First-principles data

r2SCAN-D4//ωB97X-D3(BJ) run on gas-phase reaction MoOF4 + Si(OH)(OSiH3)3 → MoO(OH)F3 + SiF(OSiH3)3, second reactant: a molecular model of a lone silanol; surface modeled: silica (remark: not checked against measurements) finished: molar reaction enthalpy ΔrH at T = 298 K = -15.7 kJ mol⁻¹
ωB97M-V//ωB97X-D3(BJ) run on the gas-phase protolysis RuCl4 + CH3OH → Ru(CH3O)Cl3 + HCl (remark: this method missed its lab check on transition metals' reaction enthalpies; a ground state's spin is unsure) finished: molar reaction enthalpy ΔrH at T = 298 K = 17.3 kJ mol⁻¹, ΔrG(100 °C, 1 bar) = 17.7 kJ mol⁻¹, ΔrG(200 °C, 1 bar) = 18.1 kJ mol⁻¹, ΔrG(300 °C, 1 bar) = 18.4 kJ mol⁻¹, ΔrG(400 °C, 1 bar) = 18.7 kJ mol⁻¹
optB88-vdW//PBE0-D3(BJ) run on gas-phase reaction SiH3N(CH3)2 → SiH2N(CH3)2 + H (remark: not checked against measurements) finished: enthalpy change for the reaction at 298 K = 357.1 kJ mol⁻¹
ωB97M-V//ωB97X-D3(BJ) run on gas-phase reaction Ru(C2H5)Cp(CO)2 + SiF(OSiH3)3 → RuCpF(CO)2 + Si(OSiH3)3(CH2CH3), second reactant: a molecular model of a fluoride; surface modeled: silica (remark: not checked against measurements) finished: molar reaction enthalpy ΔrH at T = 298 K = 129.7 kJ mol⁻¹, ΔrG(100 °C, 1 bar) = 124.9 kJ mol⁻¹, ΔrG(200 °C, 1 bar) = 123.7 kJ mol⁻¹, ΔrG(300 °C, 1 bar) = 122.4 kJ mol⁻¹, ΔrG(400 °C, 1 bar) = 121.1 kJ mol⁻¹
CCSD(T)//ωB97X-D3(BJ) run on reaction of Ga(CH₃)₃ with HI to form Ga(CH₃)₂I and CH₄ in the gas phase finished: molar reaction enthalpy ΔrH at T = 298 K = -157.9 kJ mol⁻¹
ωB97M-V//ωB97X-D3(BJ) run on the gas-phase abstraction WO2Cl2 + SiH3 → WO2Cl + SiH3Cl (remark: this method missed its lab check on transition metals' reaction enthalpies; strong spin-orbit coupling is left out) finished: molar reaction enthalpy ΔrH at T = 298 K = -24.6 kJ mol⁻¹, ΔrG(100 °C, 1 bar) = -31.3 kJ mol⁻¹, ΔrG(200 °C, 1 bar) = -32.7 kJ mol⁻¹, ΔrG(300 °C, 1 bar) = -34.1 kJ mol⁻¹, ΔrG(400 °C, 1 bar) = -35.3 kJ mol⁻¹
PW6B95-D3(BJ)//ωB97X-D3(BJ) run on oxidative addition Ru(tmm)(CO)₂(g) + CH₄(g) → RuH(CH₃)(tmm)(CO)₂(g), tmm: trimethylenemethane (remark: the same calculation in ωB97M-V missed its lab check on transition metals' reaction enthalpies; a species has a lower, rearranged form) finished: molar reaction enthalpy ΔrH at T = 298 K = 205.5 kJ mol⁻¹
PW6B95-D3(BJ)//ωB97X-D3(BJ) run on gas-phase ligand exchange Cu(dmap)2 + AlH3 → CuH(dmap) + AlH2(dmap), dmap: 1-dimethylamino-2-propoxide (remark: not checked against measurements) finished: molar reaction enthalpy ΔrH at T = 298 K = -93.1 kJ mol⁻¹
r2SCAN+rVV10//PBE0-D3(BJ) run on gas-phase reaction (CH3)3CNH2 → CH3C(CH2)CH3 + NH3 (remark: not checked against measurements) finished: enthalpy change for the reaction at 298 K = 64.1 kJ mol⁻¹
PW6B95-D3(BJ)//ωB97X-D3(BJ) run on the gas-phase protolysis Ni(CH2CHCH2)Cp + HCOOH → Ni(HCOO)Cp + CH3CHCH2 (remark: the same calculation in ωB97M-V missed its lab check on transition metals' reaction enthalpies) finished: molar reaction enthalpy ΔrH at T = 298 K = -54.0 kJ mol⁻¹
PW6B95-D3(BJ)//ωB97X-D3(BJ) run on ligand-exchange pathway from SiH₂Cl₂ + Al(CH₃)₃ to SiHCl₂CH₃ + AlH(CH₃)₂ in the gas phase (remark: not checked against measurements) finished: molar reaction enthalpy ΔrH at T = 298 K = -14.7 kJ mol⁻¹
PBE0-D3(BJ)//ωB97X-D3(BJ) run on gas-phase reaction Al(CH3CH(CH3)O)(CH3)2 + Si(OH)2(OSiH3)2 → Al(OSi(OH)(OSiH3)2)(CH3CH(CH3)O)(CH3) + CH4, second reactant: a molecular model of a geminal silanol; surface modeled: silica (remark: not checked against measurements; the new group bends back onto the metal, which a surface may not allow) finished: molar reaction enthalpy ΔrH at T = 298 K = -174.7 kJ mol⁻¹
CCSD(T)//ωB97X-D3(BJ) run on the gas-phase addition MoO2I2 + SiH4 → MoH(O)(SiH3O)I2 (remark: not checked against measurements) finished: molar reaction enthalpy ΔrH at T = 298 K = -52.4 kJ mol⁻¹
PW6B95-D3(BJ)//ωB97X-D3(BJ) run on gas-phase ligand exchange Nb((CH3)3CN)(N(CH3)2)3 + SiH2Cl2 → Nb((CH3)3CN)(N(CH3)2)2Cl + SiH2ClN(CH3)2 (remark: not checked against measurements) finished: molar reaction enthalpy ΔrH at T = 298 K = -78.2 kJ mol⁻¹
r2SCAN+rVV10//PBE0-D3(BJ) run on gas-phase reaction Ni(dmap)2 → Ni(dmap) + dmap, dmap: 1-dimethylamino-2-propoxide (remark: not checked against measurements; a ground state's spin is unsure) finished: enthalpy change for the reaction at 298 K = 436.0 kJ mol⁻¹
PBE0-D3(BJ)//ωB97X-D3(BJ) run on gas-phase reaction Ru(tmm)(CO)2 + Si(OH)(NH2)3 → RuH(OSi(NH2)3)(tmm)(CO)2, second reactant: a molecular model of a silanol on nitride; surface modeled: silicon nitride; tmm: trimethylenemethane (remark: not checked against measurements; the pair has a much lower bound form, so the molecule may stay on the site instead; the new group bends back onto the metal, which a surface may not allow; a species has a lower, rearranged form; a species is a high-lying triplet, not what would really form) finished: molar reaction enthalpy ΔrH at T = 298 K = 90.1 kJ mol⁻¹
PBE0-D3(BJ) run on gas-phase reaction ZrCp2Me2 + NH3 → ZrCp2Me(NH2) + CH4 (remark: not checked against measurements) finished: ΔH(298 K) of reaction = -103.9 kJ mol⁻¹, reaction entropy at a temperature of 298 K and a pressure of 1 bar = -20 J/(mol K)
CCSD(T)//ωB97X-D3(BJ) run on the gas-phase ligand exchange ZrCl4 + AlI3 → ZrCl3I + AlClI2 (remark: not checked against measurements) finished: molar reaction enthalpy ΔrH at T = 298 K = 1.1 kJ mol⁻¹
ωB97M(2)//PBE0-D3(BJ) run on gas-phase reaction Ti(OtBu)4 + HF → TiF(OtBu)3 + tBuOH (remark: not checked against measurements) finished: ΔH(298 K) of reaction = -37.3 kJ mol⁻¹
r2SCAN-D4//ωB97X-D3(BJ) run on the gas-phase ligand exchange IrH(CO)4 + Al(CH3)3 → Ir(CH3)(CO)4 + AlH(CH3)2 (remark: not checked against measurements) finished: molar reaction enthalpy ΔrH at T = 298 K = 75.4 kJ mol⁻¹
PBE0-D3(BJ)//ωB97X-D3(BJ) run on the gas-phase reaction Si(CH3)3(OCH3) + SiH3NHSiH3 → Si(CH3)3(N(SiH3)2) + CH3OH, second reactant: a molecular model of an imide bridge; surface modeled: silicon nitride (remark: not checked against measurements) finished: molar reaction enthalpy ΔrH at T = 298 K = 26.1 kJ mol⁻¹
CCSD(T)//PBE0-D3(BJ) run on the gas-phase reaction SiH(NMe2)3 → Si(NMe2)2 + HNMe2 (remark: not checked against measurements) finished: ΔH(298 K) of reaction = 196.5 kJ mol⁻¹
ωB97M-V//ωB97X-D3(BJ) run on ligand-exchange pathway from TiCl₄ + AlI₃ to TiCl₃I + AlClI₂ in the gas phase (remark: not checked against measurements) finished: molar reaction enthalpy ΔrH at T = 298 K = 2.5 kJ mol⁻¹, ΔrG(100 °C, 1 bar) = -5.5 kJ mol⁻¹, ΔrG(200 °C, 1 bar) = -7.6 kJ mol⁻¹, ΔrG(300 °C, 1 bar) = -9.7 kJ mol⁻¹, ΔrG(400 °C, 1 bar) = -11.8 kJ mol⁻¹
PBE0-D3(BJ)//ωB97X-D3(BJ) run on the gas-phase abstraction WOF4 + CH3 → WOF3 + CH3F (remark: the same calculation in ωB97M-V missed its lab check on transition metals' reaction enthalpies; strong spin-orbit coupling is left out) finished: molar reaction enthalpy ΔrH at T = 298 K = 72.4 kJ mol⁻¹